Be4CdTe5 (I-4m2) (+0.8% uniaxial strain along [001]) was studied in GFN1-xTB (tight binding), where its energy relative to the unstrained cell equals 0.393 meV/atom and its uniaxial stress, positive in tension equals 0.669 GPa.
Within r²SCAN, rhombohedral AlBP$_2$ (R3m, No. 160) (under uniaxial strain of -1% in the [0001] direction) is found to have an energy relative to the unstrained cell of 1.431 meV/atom and a uniaxial stress, positive in tension of -2.770 GPa.